RhSn [P213] (at 3 GPa) was studied in PBEsol+DMFT, where its largest persistent d-electron local moment in the paramagnet equals 0.038 μB, its maximum equal-time d-shell moment equals 1.139 μB and its quasiparticle mass renormalization equals 1.093.

Within PBEsol+DMFT, Ti4CrN5 [R-3m] is found to have a largest persistent d-electron local moment in the paramagnet of 2.270 μB and a maximum equal-time d-shell moment of 2.664 μB.

Within PBEsol+DMFT, MnNi5Cu6 [Immm] is found to have a largest persistent d-electron local moment in the paramagnet of 3.544 μB and a maximum equal-time d-shell moment of 3.689 μB.

CoGaAl [P4_2/mmc] was studied in PBEsol+DMFT, where its largest persistent d-electron local moment in the paramagnet equals 0.124 μB, its maximum equal-time d-shell moment equals 1.341 μB and its quasiparticle mass renormalization equals 1.223.

Ni2CoAl3 [P3m1] was studied in PBEsol+DMFT, where its largest persistent d-electron local moment in the paramagnet equals 0.793 μB, its maximum equal-time d-shell moment equals 1.579 μB and its quasiparticle mass renormalization equals 2.018.

WPd6Au2 [C2/m] was studied in PBEsol+DMFT, where its largest persistent d-electron local moment in the paramagnet equals 0.031 μB, its maximum equal-time d-shell moment equals 0.762 μB and its quasiparticle mass renormalization equals 1.038.

Within PBEsol+DMFT, CrZn6Ga6 [C2/m] is found to have a largest persistent d-electron local moment in the paramagnet of 2.812 μB and a maximum equal-time d-shell moment of 3.228 μB.

MnAu9Pt2 [P4/mmm] was studied in PBEsol+DMFT, where its largest persistent d-electron local moment in the paramagnet equals 3.882 μB and its maximum equal-time d-shell moment equals 3.959 μB.